First-principles data

formula	space group	system	theory	remark	result
Zr4Al3	P6/mmm	randomly placed Al atoms on Zr sites, 6.2 per 100 lattice sites, or 11% of the Zr sites	DFT (PBEsol)	-	typical distance from Al to the nearest Al 2.66 Å; typical distance from Al to the nearest Zr 2.99 Å; typical distance from Zr to the nearest Zr 2.84 Å
diffusion of the pair of substitutional Al and a vacancy on Si sites along the Σ11 (113)[1-10] symmetric tilt grain boundary in fluorite CoSi2	-	-	RPBE	not checked against measurements	segregation energy from the same defect in bulk CoSi2 (negative if bound) -1.99 eV
bixbyite In2O3	Ia-3	Hf on In's site next to Zn on In's site, charge +1, spin 1/2, on the In site with 6 O at a mean 2.19 Å and the In site with 6 O at a mean 2.19 Å, about C1 symmetry, nucleus: Zn with 6 O at 2.06 to 2.31 Å, part of the defect, 2.08 Å from the atom with the most spin	hybrid DFT (HSE06)	a lower, rearranged state exists; the isotropic part lacks core polarization	isotropic ⁶⁷Zn hyperfine coupling a -55.1 MHz; axial ⁶⁷Zn hyperfine coupling b (A∥ = a + 2b) -3.64 MHz
clean, distorted cubic TaN(100) surface	-	surface Ta atom (bonded to 5 N, and to C of the adsorbate; 0.6 Å below the adsorbate-free surface's top heavy atom; one of 2 alike) beside intact adsorbed thiophene, coverage 0.65 per nm²	r2SCAN ΔSCF on r2SCAN+rVV10 geometries	its lab check passed, but had no case like this; the thin slab distorts; the surface is metastable, as it has a lower form; the slab is probably too thin, so it may be 0.4 eV off; its calibration, in a metal, may not carry over	core-level Ta 4f7/2 binding energy (from the Fermi level, calibrated to one measured line) 23.88 eV
Ru	No. 194	ordered alloy formed by replacing 1 out of every 16 Ru atoms with Cd, neutral Ru15Cd cell of symmetry P-6m2, in tension along [0001], other stresses relaxed	DFT (r2SCAN)	run without spin, though a magnetic state lies lower at the highest stress	true tensile stress (at 15% tensile strain) 30.0 GPa; true tensile stress (at 17.5% tensile strain) 29.3 GPa
monoclinic HfO2	P21/c	Ca on Hf's site next to a vacancy of O, charge -1, spin 1/2, on the O site with 3 Hf at a mean 2.08 Å, about C1 symmetry, nucleus: O with 4 Hf at 2.08 to 2.25 Å, 4.92 Å from the atom with the most spin	r2SCAN on HSE06 geometries	in a test radical the isotropic part was over 25% off the all-electron value	isotropic ¹⁷O hyperfine coupling a -8.72 MHz; axial ¹⁷O hyperfine coupling b (A∥ = a + 2b) -1.45 MHz
CCO adsorbate on Al/Cu-terminated η2-CuAl(001) slab (axes b < c < a)	-	-	r2SCAN+rVV10//rev-vdW-DF2	the same calculation in rev-vdW-DF2 missed its lab check	formation energy (against CH4(g), H2O(g) and H2(g)) 3.60 eV
Cl-covered RuAl(110) (6.0 Cl/nm² on the terrace)	-	etch step *RuCl + *Cl → RuCl2(g) (the Ru is an adatom, and takes Cl from the terrace), 1.00 nm² cell	rev-vdW-DF2//r2SCAN+rVV10	not checked against measurements; its electronic state is in doubt; r2SCAN+rVV10's magnetism here may be an artefact; the open-shell product is less sure	overall barrier (largest rise from any state to a later one, desorption included) 4.51 eV